When a surface Ni atom (bonded to 6 Al and 4 Ni, and to C of the adsorbate; 0.1 Å below the adsorbate-free surface's top heavy atom; one of 2 alike) beside reacted GaEt3 (split into C4H10Ga (on Al and Ni) and C2H5 (on Al and Ni)) on clean NiAl(110) (adsorbed at an areal density of 1.08/nm²) is calculated with PBEsol ΔSCF on r2SCAN+rVV10 geometries (remark: its lab check passed, but had no case like this; other products may be lower), the Ni 2p3/2 core-level binding energy (CLBE, Fermi-level reference, aligned to one measured peak) is 852.46 eV and the Ni 2p3/2 binding energy shift relative to the substrate peak is -0.41 eV.